First-principles data

Formula  Symmetry  System  Method  Remark  Result  experiment
tetragonal lithium indium aluminum sulfide (Li2InAlS4)  I-4  -  PBE+D3(BJ)  -  calculated largest energy gap near the Fermi level 2.983 eV; calculated ε(lowest unoccupied) − ε(highest occupied) 2.983 eV  -
β-BFe(0 1 0) surface  -  thickness t = 8.8 Å  PBEsol  -  average nearest-neighbor distance ⟨d_NN⟩ 1.928 angstrom; vertical distance between the film's topmost and bottommost nuclei 7.301 angstrom; closest atom–atom distance 1.766 angstrom  -
tetragonal Ni-Cu-Al compound NiCuAl2  P4/mmm  Vac_Cu^×, 32-atom supercell, elemental reference states  PBE  -  defect formation energy 0.43 eV  -
zinc-blende GaN  F-43m  (110) surface, 4.8 Å film  vdW-DF-cx  -  electron affinity 4.51 eV  GaN (P63mc): electron affinity = 4.1 eV (n-type)
chalcopyrite As2GeMg  -  -  LDA  -  calculated smallest valence-to-conduction band gap at the same k-point 0.600 eV  -
orthorhombic cobalt gold silicide (CoAuSi2)  Pmn2_1  -  PET-OMat-S (machine-learned potential)  -  formation energy -0.11 eV/atom  -
cadmium chloride (CdCl2)  -  2D slab  WC  -  electron affinity 3.87 eV  -
hexagonal barium niobium oxide (Ba4Nb2O9)  P6_3/m  K_Ba (site 3 of 3), 1 out of 8  PBEsol  -  total spin moment m_s of the cell 1 μ_B; largest on-site spin moment 0.109 μ_B  -
orthorhombic AlGaIn6P2Sb6  Imm2  -  WC  doubtful: it includes the strain energy of another functional's geometry  formation energy -0.10 eV/atom  -
trigonal tin silicide (Sn3Si5)  P3m1  Mg_Si (site 3 of 5), 1 out of 20  PBE  -  D(E) averaged from about 0.4 eV below to about 0.4 eV above E_F 0.146 states/eV per atom  -
hexagonal Co-Cu compound CoCu(11-20) surface  P-6m2  thickness t = 8.6 Å  PBE  doubtful: it includes the strain energy of another functional's geometry  surface energy 2.35 J/m²  -
InGaAs2  P3m1  (11-20) surface, 8.3 Å film  PBEsol  -  electron affinity 3.91 eV  -